First-principles data

Compound & Space group & System & Functional & Remark & Result & experiment \\
\hline
α-Mg2P2O7 & - & - & DFT-PBEsol & - & average high-frequency dielectric constant 2.747; isotropically averaged refractive index n(λ → ∞) 1.657 & refractive index = 1.604 (monoclinic, at 589 nm) \\
Ni3Ga & I4/mmm & +1.5% uniaxial strain along [110] & HISS & - & mean atomic volume 11.0 A^3/atom & - \\
NiAs-type CrS & - & in the unit cell of NbS & DFT (r2SCAN) & - & mean density of states in a window of roughly ±0.2 eV centred on E_F 0.499 states/eV per atom; ⟨v_F⟩ 3.202 10⁵ m/s; degree of spin polarisation around E_F 38.94 %; largest atomic spin magnetic moment 3.436 μB & unstrained CrS (C2/c): ordered moment = 3.4 μB (for Cr, 77 K) \\
Mo5V3 & Cmmm, #65 & - & DFT (r2SCAN) & doubtful: two programs disagree under PBEsol & index of refraction n for 589 nm light 3.679; extinction coefficient k at 589 nm 3.925; extinction coefficient k at 193 nm 3.016 & - \\
Rh2Ga2Ge & P-3m1 & - & DFT (r2SCAN) & - & formation energy -0.51 eV/atom & - \\
PtPd2Se6 & C2/m, #12 & - & r²SCAN+rVV10 & - & unit cell dimension a 11.86 Å; cell parameter along the b axis 3.747 Å; cell length c 8.166 Å; density ρ 8.088 g/cc; average nearest-neighbour interatomic distance 2.515 Å; lattice angle β of the conventional cell 93.99 ° & - \\
MgSn5S6 & C2/m, #12 & - & DFT (LDA) & doubtful: it includes the strain energy of another functional's geometry & formation energy -0.65 eV/atom & - \\
MgLa2SiO6 & R-3, #148 & -3.6% isotropic strain within the (0001) plane & hybrid DFT (HSE06) & - & lattice strain Δd/d_0 of the (0001) planes 2.207 % & - \\